DFT results

gaseous iPr, name: isopropyl radical; CCSD(T)//ωB97X-D3(BJ) (remark: more diffuse functions might bind the anion more; the ion is at best metastable); EA (adiabatic): -0.23 eV
gaseous MoOCl, name: chlorooxomolybdenum; ωB97M-V//ωB97X-D3(BJ) (remark: not checked against measurements; a ground state's spin is unsure); EA (adiabatic): 1.53 eV; VDE of the anion: 1.56 eV
gaseous Sn(SiCl3)Cl2, name: dichloro(trichlorosilyl)tin; ωB97M-V//ωB97X-D3(BJ) (remark: not checked against measurements); EA (adiabatic): 3.90 eV
gaseous NtBu, name: tert-butylnitrene; r2SCAN-D4//ωB97X-D3(BJ) (remark: this method's mean absolute error is over its lab check's limit); EA (adiabatic): 0.29 eV
gaseous (SiF3)2O, name: hexafluorodisiloxane; B2GP-PLYP-D3(BJ)//ωB97X-D3(BJ) (remark: the ion is at best metastable); EA (adiabatic): -0.12 eV
gaseous GaH2(NEtMe), name: (ethylmethylamido)dihydridogallium; PBE0-D3(BJ)//ωB97X-D3(BJ) (remark: not checked against measurements; the ion is at best metastable); EA (adiabatic): 0.04 eV; VDE of the anion: 0.77 eV
gaseous GaF2(CO), name: carbonyldifluorogallium; ωB97M-V//ωB97X-D3(BJ) (remark: not checked against measurements); adiabatic electron affinity for forming the anion as weakly bound fragments: 2.90 eV
gaseous EtCp, name: ethylcyclopentadienyl radical; r2SCAN-D4//ωB97X-D3(BJ) (remark: this method's mean absolute error is over its lab check's limit); EA (adiabatic): 1.57 eV
gaseous SiH3(CF3), name: (trifluoromethyl)silane; CCSD(T)//ωB97X-D3(BJ) (remark: the ion is at best metastable); EA (adiabatic): -0.50 eV
gaseous HfF3(CO), name: carbonyltrifluorohafnium; ωB97M-V//ωB97X-D3(BJ) (remark: not checked against measurements); EA (adiabatic): 1.46 eV
gaseous c-C4F7, name: heptafluorocyclobutyl radical; r2SCAN-D4//ωB97X-D3(BJ) (remark: this method's mean absolute error is over its lab check's limit); EA (adiabatic): 2.96 eV
gaseous SnCpMe2, name: (cyclopentadienyl)dimethyltin; ωB97M-V//ωB97X-D3(BJ) (remark: not checked against measurements); adiabatic electron affinity (anion optimises to a rearranged structure): 2.10 eV
gaseous Cu(C2Me2), name: (2-butyne)copper; ωB97M-V//ωB97X-D3(BJ) (remark: not checked against measurements); adiabatic electron affinity for forming the anion as weakly bound fragments: 0.84 eV
gaseous ZnEt(vinyl), name: ethyl(vinyl)zinc; PBE0-D3(BJ)//ωB97X-D3(BJ) (remark: not checked against measurements; the ion is at best metastable); EA (adiabatic): -0.31 eV; VDE of the anion: 0.31 eV
gaseous TiCl(NMe2)2, name: chlorobis(dimethylamido)titanium; B2GP-PLYP-D3(BJ)//ωB97X-D3(BJ) (remark: not checked against measurements; a ground state's spin is unsure); EA (adiabatic): 0.45 eV; VDE of the anion: 0.88 eV
gaseous HfF, name: hafnium monofluoride; ωB97M-V//ωB97X-D3(BJ) (remark: not checked against measurements; more diffuse functions might bind the anion more; the ion is at best metastable); EA (adiabatic): -0.01 eV
gaseous Al(Me-amd), name: (N,N'-dimethylacetamidinato)aluminium; r2SCAN-D4//ωB97X-D3(BJ) (remark: not checked against measurements; the ion is at best metastable; a dipole-bound anion wouldn't show in this basis); EA (adiabatic): -0.06 eV
gaseous C2F6, name: hexafluoroethane; r2SCAN-D4//ωB97X-D3(BJ) (remark: not checked against measurements; the ion is at best metastable); adiabatic electron affinity with substantial bond lengthening in the anion: -0.74 eV; anion VDE (highly stretched anion): 2.57 eV
gaseous CH3C(CH2)CO; ωB97M-V//ωB97X-D3(BJ) (remark: not checked against measurements; a ground state's spin is unsure); EA (adiabatic): 0.51 eV
gaseous AlMe3(PH3), name: trimethyl(phosphine)aluminium; PBE0-D3(BJ)//ωB97X-D3(BJ) (remark: not checked against measurements; the ion is at best metastable; a dipole-bound anion wouldn't show in this basis); EA (adiabatic): -0.07 eV
gaseous InMe2(dmae), name: (2-dimethylaminoethoxo)dimethylindium; B2GP-PLYP-D3(BJ)//ωB97X-D3(BJ) (remark: not checked against measurements; the ion is at best metastable; a dipole-bound anion wouldn't show in this basis); adiabatic electron affinity (anion optimises to a rearranged structure): -0.22 eV
gaseous RuCp, name: (cyclopentadienyl)ruthenium; r2SCAN-D4//ωB97X-D3(BJ) (remark: not checked against measurements; a ground state's spin is unsure); EA (adiabatic): 0.70 eV; VDE of the anion: 1.05 eV
gaseous Sn(allyl)Me3, name: (allyl)trimethyltin; ωB97M-V//ωB97X-D3(BJ) (remark: not checked against measurements; the ion is at best metastable); EA (adiabatic): -0.51 eV; VDE of the anion: 0.79 eV
gaseous ZnEt2(NHMe2), name: (dimethylamine)diethylzinc; B2GP-PLYP-D3(BJ)//ωB97X-D3(BJ) (remark: not checked against measurements; the ion is at best metastable; a dipole-bound anion wouldn't show in this basis); adiabatic electron affinity for forming the anion as weakly bound fragments: -0.72 eV